amorphous In-Ga-Zn oxide (In:Ga:Zn = 2:1:1), In atom (bonded to 6 O; 3.26 Å from the defect) at an O vacancy holding one H (charge -1; as H on metal; the missing O was bonded to 1 In and 2 Ga; nearest metals Ga at 1.9 Å, Ga at 2.0 Å, In at 2.3 Å, In at 3.0 Å and Zn at 3.5 Å) by r2SCAN (remark: not checked against measurements; a learned potential made the glass; it may ionize in a larger cell; metals trap two of the electrons, and in HSE06 such forms are almost never as stable as charge +1; without the cell's charged background, about 0.2 eV higher per unit of positive charge; with the core hole its sign may differ) → ΔEB(In 1s, initial state) with respect to the pristine-film In average 0.12 eV, In 1s binding energy shift in the initial-state approximation, relative to the same atom without the defect 0.11 eV
amorphous In-Ga-Zn-O (In:Ga:Zn = 2:3:1), In atom (with a share of the trapped electrons; neighbours O at 2.09, 2.16, 2.31 and 2.54 Å; nearest metal In at 2.83 Å; 4.63 Å from the defect) at interstitial H (charge -1; as a hydroxyl; nearest metals In at 2.6 Å, Ga at 2.6 Å, In at 2.7 Å, Ga at 2.8 Å and In at 2.8 Å) by r2SCAN (remark: not checked against measurements; a learned potential made the glass; metals trap two of the electrons, and in HSE06 such forms are almost never as stable as charge +1; includes a lasting rearrangement of the glass; without the cell's charged background, about 0.2 eV higher per unit of positive charge; with the core hole its sign may differ) → ΔEB(In 1s, initial state) with respect to the pristine-film In average 0.39 eV, In 1s binding energy shift in the initial-state approximation, relative to the same atom without the defect 0.11 eV
amorphous indium-gallium oxide (1:1 In:Ga), In atom (with a share of the trapped electrons; neighbours O at 2.17, 2.18, 2.18 and 2.24 Å; nearest metal Ga at 3.09 Å; 1.96 Å from the defect) at an O vacancy (charge 0; the missing O was bonded to 3 In and 1 Ga; nearest metals Ga at 1.5 Å, In at 2.0 Å, In at 2.4 Å, In at 2.5 Å and Ga at 3.5 Å) by r2SCAN (remark: not checked against measurements; a learned potential made the glass; with the core hole its sign may differ) → ΔEB(In 1s, initial state) with respect to the pristine-film In average 0.27 eV, In 1s binding energy shift in the initial-state approximation, relative to the same atom without the defect 0.20 eV
amorphous In-Ga-Zn-O (In:Ga:Zn = 5:1:6), In atom (bonded to 6 O; to 5 O without the defect; 2.73 Å from the defect) at interstitial H (charge +1; as a hydroxyl; nearest metals Zn at 2.4 Å, Ga at 2.5 Å, In at 2.7 Å, In at 2.7 Å and In at 3.0 Å) by r2SCAN (remark: not checked against measurements; a learned potential made the glass; includes a lasting rearrangement of the glass; without the cell's charged background, about 0.2 eV higher per unit of positive charge; with the core hole its sign may differ) → ΔEB(In 1s, initial state) with respect to the pristine-film In average -0.04 eV, In 1s binding energy shift in the initial-state approximation, relative to the same atom without the defect 0.05 eV
amorphous In-Ga-Zn oxide (In:Ga:Zn = 2:1:3), In atom (bonded to 5 O; to 6 O without the defect; 3.04 Å from the defect) at interstitial H (charge -1; as H on metal; nearest metals Zn at 1.7 Å, Zn at 1.7 Å, Zn at 2.5 Å, Zn at 2.7 Å and In at 3.0 Å) by r2SCAN (remark: not checked against measurements; a learned potential made the glass; usually not the lowest form at this charge; includes a lasting rearrangement of the glass; without the cell's charged background, about 0.2 eV higher per unit of positive charge; with the core hole its sign may differ) → ΔEB(In 1s, initial state) with respect to the pristine-film In average 0.47 eV, In 1s binding energy shift in the initial-state approximation, relative to the same atom without the defect 0.35 eV
amorphous indium-zinc oxide (2:1 In:Zn), In atom (bonded to 6 O; 3.71 Å from the defect) at an O vacancy (charge +2; the missing O was bonded to 3 In; nearest metals In at 2.3 Å, In at 2.7 Å, In at 2.8 Å, Zn at 2.9 Å and Zn at 3.0 Å) by r2SCAN (remark: not checked against measurements; a learned potential made the glass; includes a lasting rearrangement of the glass; without the cell's charged background, about 0.2 eV higher per unit of positive charge; with the core hole its sign may differ) → ΔEB(In 1s, initial state) with respect to the pristine-film In average -0.11 eV, In 1s binding energy shift in the initial-state approximation, relative to the same atom without the defect 0.23 eV
amorphous In-Ga-Zn oxide (In:Ga:Zn = 10:1:1), In atom (bonded to 5 O and 1 H; to 6 O without the defect; 2.30 Å from the defect) at an O vacancy holding one H (charge +1; as H on metal; the missing O was bonded to 3 In and 1 Ga; nearest metals Ga at 1.9 Å, In at 2.3 Å, In at 2.5 Å, In at 2.8 Å and In at 3.5 Å) by r2SCAN (remark: not checked against measurements; a learned potential made the glass; without the cell's charged background, about 0.2 eV higher per unit of positive charge; with the core hole its sign may differ) → ΔEB(In 1s, initial state) with respect to the pristine-film In average 0.29 eV, In 1s binding energy shift in the initial-state approximation, relative to the same atom without the defect 0.38 eV
amorphous indium-zinc oxide (5:1 In:Zn), In atom (bonded to 5 O; 3.71 Å from the defect) at an O vacancy (charge 0; the missing O was bonded to 3 In and 1 Zn; nearest metals In at 2.0 Å, In at 2.2 Å, In at 2.5 Å, Zn at 3.3 Å and In at 3.5 Å) by r2SCAN (remark: not checked against measurements; a learned potential made the glass; it may ionize in a larger cell; with the core hole its sign may differ) → ΔEB(In 1s, initial state) with respect to the pristine-film In average -0.20 eV, In 1s binding energy shift in the initial-state approximation, relative to the same atom without the defect -0.17 eV
amorphous indium-gallium oxide (3:1 In:Ga), In atom (bonded to 6 O; to 5 O without the defect; 2.80 Å from the defect) at interstitial H (charge -1; as a hydroxyl; nearest metals Ga at 2.3 Å, In at 2.7 Å, In at 2.8 Å, In at 2.9 Å and In at 3.1 Å) by r2SCAN (remark: not checked against measurements; a learned potential made the glass; metals trap two of the electrons, and in HSE06 such forms are almost never as stable as charge +1; includes a lasting rearrangement of the glass; without the cell's charged background, about 0.2 eV higher per unit of positive charge; with the core hole its sign may differ) → ΔEB(In 1s, initial state) with respect to the pristine-film In average -0.31 eV, In 1s binding energy shift in the initial-state approximation, relative to the same atom without the defect -0.32 eV
amorphous indium-gallium oxide (1:5 In:Ga), In atom (bonded to 6 O; 3.65 Å from the defect) at an O vacancy (charge 0; the missing O was bonded to 3 Ga; nearest metals Ga at 1.5 Å, Ga at 1.8 Å, Ga at 2.4 Å, Ga at 2.9 Å and In at 3.6 Å) by r2SCAN (remark: not checked against measurements; a learned potential made the glass; with the core hole its sign may differ) → ΔEB(In 1s, initial state) with respect to the pristine-film In average -0.38 eV, In 1s binding energy shift in the initial-state approximation, relative to the same atom without the defect 0.06 eV
amorphous In-Ga-Zn-O (In:Ga:Zn = 3:1:1), In atom (bonded to 6 O; 3.59 Å from the defect) at an O vacancy with one H 2.9 Å away (charge -1; as H on metal; the missing O was bonded to 2 In, 1 Ga and 1 Zn; the metals nearest to the vacant site are In at 1.4 Å, Ga at 1.7 Å, In at 2.5 Å, Zn at 2.5 Å and In at 3.6 Å) by r2SCAN (remark: not checked against measurements; a learned potential made the glass; metals trap two of the electrons, and in HSE06 such forms are almost never as stable as charge +1; without the cell's charged background, about 0.2 eV higher per unit of positive charge; with the core hole its sign may differ) → ΔEB(In 1s, initial state) with respect to the pristine-film In average -0.04 eV, In 1s binding energy shift in the initial-state approximation, relative to the same atom without the defect -0.11 eV
amorphous indium-zinc oxide (1:2 In:Zn), In atom (neighbours O at 2.11, 2.11, 2.14 and 2.19 Å; H at 1.88 Å; nearest metal Zn at 2.88 Å; 1.88 Å from the defect) at interstitial H (charge -1; as H on metal; nearest metals In at 1.9 Å, Zn at 2.0 Å, In at 2.2 Å, In at 3.2 Å and In at 3.2 Å) by r2SCAN (remark: not checked against measurements; a learned potential made the glass; usually not the lowest form at this charge; without the cell's charged background, about 0.2 eV higher per unit of positive charge; with the core hole its sign may differ) → ΔEB(In 1s, initial state) with respect to the pristine-film In average -0.01 eV, In 1s binding energy shift in the initial-state approximation, relative to the same atom without the defect 0.11 eV
amorphous indium-gallium oxide (2:1 In:Ga), In atom (bonded to 7 O; 2.85 Å from the defect) at interstitial H (charge +1; as a hydroxyl; nearest metals In at 2.5 Å, In at 2.5 Å, In at 2.6 Å, In at 2.9 Å and Ga at 3.0 Å) by r2SCAN (remark: not checked against measurements; a learned potential made the glass; without the cell's charged background, about 0.2 eV higher per unit of positive charge; with the core hole its sign may differ) → ΔEB(In 1s, initial state) with respect to the pristine-film In average 0.17 eV, In 1s binding energy shift in the initial-state approximation, relative to the same atom without the defect 0.14 eV
amorphous In-Ga-Zn-O (In:Ga:Zn = 4:1:1), In atom (bonded to 5 O and 1 H; to 6 O without the defect; 1.92 Å from the defect) at interstitial H (charge -1; as H on metal; nearest metals Zn at 1.7 Å, In at 1.9 Å, In at 3.1 Å, Zn at 3.2 Å and In at 3.2 Å) by r2SCAN (remark: not checked against measurements; a learned potential made the glass; usually not the lowest form at this charge; without the cell's charged background, about 0.2 eV higher per unit of positive charge; with the core hole its sign may differ) → ΔEB(In 1s, initial state) with respect to the pristine-film In average -0.10 eV, In 1s binding energy shift in the initial-state approximation, relative to the same atom without the defect 0.40 eV
amorphous In2O3, In atom (with a share of the trapped electrons; neighbours O at 2.15, 2.24, 2.24 and 2.34 Å; nearest metal In at 3.10 Å; 3.28 Å from the defect) at interstitial H (charge -1; as a hydroxyl; nearest metals In at 2.5 Å, In at 2.6 Å, In at 2.6 Å, In at 2.7 Å and In at 3.0 Å) by r2SCAN (remark: not checked against measurements; a learned potential made the glass; it may ionize in a larger cell; metals trap two of the electrons, and in HSE06 such forms are almost never as stable as charge +1; includes a lasting rearrangement of the glass; without the cell's charged background, about 0.2 eV higher per unit of positive charge; with the core hole its sign may differ) → ΔEB(In 1s, initial state) with respect to the pristine-film In average 0.42 eV, In 1s binding energy shift in the initial-state approximation, relative to the same atom without the defect 0.18 eV
amorphous In-Ga-Zn-O (In:Ga:Zn = 1:4:1), In atom (with a share of the trapped electrons; neighbours O at 2.08, 2.11, 2.26 and 2.34 Å; nearest metal Ga at 2.62 Å; 5.64 Å from the defect) at interstitial H (charge -1; as a hydroxyl; nearest metals Zn at 2.4 Å, Ga at 2.4 Å, Ga at 2.4 Å, Ga at 2.5 Å and Ga at 2.7 Å) by r2SCAN (remark: not checked against measurements; a learned potential made the glass; metals trap two of the electrons, and in HSE06 such forms are almost never as stable as charge +1; includes a lasting rearrangement of the glass; without the cell's charged background, about 0.2 eV higher per unit of positive charge; with the core hole its sign may differ) → ΔEB(In 1s, initial state) with respect to the pristine-film In average -0.17 eV, In 1s binding energy shift in the initial-state approximation, relative to the same atom without the defect 0.04 eV
amorphous In-Ga-Zn oxide (In:Ga:Zn = 3:1:2), In atom (bonded to 6 O; 3.87 Å from the defect) at interstitial H (charge -1; as H on metal; nearest metals Zn at 1.6 Å, Zn at 1.8 Å, Zn at 3.0 Å, Zn at 3.6 Å and Ga at 3.7 Å) by r2SCAN (remark: not checked against measurements; a learned potential made the glass; usually not the lowest form at this charge; includes a lasting rearrangement of the glass; without the cell's charged background, about 0.2 eV higher per unit of positive charge; with the core hole its sign may differ) → ΔEB(In 1s, initial state) with respect to the pristine-film In average 0.02 eV, In 1s binding energy shift in the initial-state approximation, relative to the same atom without the defect 0.31 eV
amorphous In-Ga-Zn-O (In:Ga:Zn = 3:2:1), In atom (bonded to 6 O; 3.44 Å from the defect) at an O vacancy holding two H (charge 0; as two H on metals; the missing O was bonded to 2 In and 2 Ga; nearest metals Ga at 1.6 Å, Ga at 1.9 Å, In at 2.9 Å, In at 3.4 Å and In at 3.5 Å) by r2SCAN (remark: not checked against measurements; a learned potential made the glass; includes a lasting rearrangement of the glass; with the core hole its sign may differ) → ΔEB(In 1s, initial state) with respect to the pristine-film In average -0.30 eV, In 1s binding energy shift in the initial-state approximation, relative to the same atom without the defect 0.08 eV
amorphous indium-zinc oxide (1:1 In:Zn), In atom (bonded to 6 O; 2.51 Å from the defect) at an O vacancy with one H 4.1 Å away (charge -1; as H on metal; the missing O was bonded to 2 In and 2 Zn; the metals nearest to the vacant site are Zn at 1.6 Å, In at 1.8 Å, In at 2.5 Å, In at 3.1 Å and Zn at 3.3 Å) by r2SCAN (remark: not checked against measurements; a learned potential made the glass; metals trap two of the electrons, and in HSE06 such forms are almost never as stable as charge +1; without the cell's charged background, about 0.2 eV higher per unit of positive charge; with the core hole its sign may differ) → ΔEB(In 1s, initial state) with respect to the pristine-film In average -0.02 eV, In 1s binding energy shift in the initial-state approximation, relative to the same atom without the defect 0.39 eV